Computed values

SrTe3 [P-42_1m], (100) slab, 3.9 Å slab by HISS (remark: doubtful: it includes the strain energy of another functional's geometry) → surface energy σ 0.28 J/m²
Ir4SbAs3S4 [R3] by r2SCAN meta-GGA → conduction-band effective mass 0.76 mₑ
Ag4Cu [P4/mmm], (101) surface, 8.4 Å film by DFT-LDA → DOS near EF (about ±0.2 eV) 0.332 states/eV per atom
Hf2TaS3Te3, Sb dopant on a Te site (site 2 of 3) in a sheet, 1 out of 9 by DFT (PBEsol) → DOS near EF (about ±0.4 eV) 0.388 states/eV per atom
K3NbSe2Te2 [Fmm2] by DSH → calculated maximum gap around the Fermi energy 2.824 eV, calculated HOMO-LUMO energy gap ΔEHL 2.824 eV
Ir13AuRh2 [C2], dopants far apart by r2SCAN meta-GGA → shortest Au–Au distance 4.717 angstrom
Sr2AgGa [P2_1/m], neutral vacant Sr site (next to 4 Ag and 3 Ga), simulation box of 32 atoms by SG4 → DOS near EF (about ±0.4 eV) 0.745 states/eV per atom
plattnerite (plumbic oxide), (100) slab, 5.0 Å slab by N12 → electron affinity (EA) 6.78 eV
ordered Hg0.25Zn0.75Te [Pm], Bi dopant on a Te site (site 1 of 4), 1 out of 16 by r2SCAN-L → calculated maximum gap around the Fermi energy 0.761 eV, calculated HOMO-LUMO energy gap ΔEHL 0.000 eV
LaRhPtAl2 [P4/nmm] by PET-MAD-S 1.6 (machine-learned potential) → formation enthalpy -1.14 eV per atom
Ta12VMo11C4N12 [I4mm] by HSE06 hybrid DFT → DOS near EF (about ±0.4 eV) 0.336 states/eV per atom
Zr3Ta2Ge3 [P6_3/mcm] by HSE06 hybrid DFT → DOS near EF (about ±0.4 eV) 0.447 states/eV per atom
ordered Ge1.5Si2.5C3 [Cm], neutral vacant Ge site (next to 3 C), 42-atom cell, μi = μi(pure element) by DFT (PBEsol) → defect formation enthalpy ΔHf 2.34 eV
Ba2Ca2Sn2As3P [Cm] by r2SCAN meta-GGA (remark: doubtful) → conduction-band effective mass 0.59 mₑ
Pd3AgCu2 [P-3m1], neutral Pd-on-Ag antisite defect, 54-atom cell, μi = μi(pure element) by vdW-DF3-opt2 (remark: doubtful: it includes the strain energy of another functional's geometry) → defect formation enthalpy ΔHf -0.07 eV
Ag4Al5 [P-1] by r2SCAN meta-GGA → a-axis lattice constant 4.965 angstrom, unit-cell edge length b 4.987 angstrom, unit-cell parameter c 7.324 angstrom, theoretical density 6.377 g/cm^3, avg. NN distance rNN 2.752 angstrom, minimum interatomic distance 2.733 angstrom
ScCu2Si2 [I4/mmm], Zr dopant on a Sc site, 1 out of 5 by DFT (PBEsol) → substitutional energy 0.03 eV
Mn2Al5Cd7 [C2] by PET-OMat-S (machine-learned potential) (remark: doubtful: the cells may differ in a second way, such as a distortion that only some of them made, so their differences needn't come from the stated change) → incompressibility 54 GPa
CsH2I [Pmmn] by PET-OMat-S (machine-learned potential) → V/N 32.9 Å3/atom
ZrSeTe, sheet by HSE06 hybrid DFT → electron affinity (EA) 4.87 eV
Ir5ZnAl4 [P4/mmm], (110) slab, 8.4 Å slab by r2SCAN+D3(BJ) → surface energy σ 2.79 J/m²
Fe3GaSn2 [P6/mmm] by DFT (PBEsol) → maximum local spin moment 1.933 μB
neodymium chromate(V) (NdCrO4) [I4_1/amd], (110) slab, 5.1 Å slab by HSE06 hybrid DFT (remark: doubtful) → electron affinity (EA) 4.10 eV
L21 SmCu2In, (110) slab, 7.1 Å slab by DFT (PBEsol) (remark: not the ground state) → avg. NN distance rNN 2.757 angstrom, z_max − z_min of the slab's atomic positions 5.158 angstrom, minimum interatomic distance 2.715 angstrom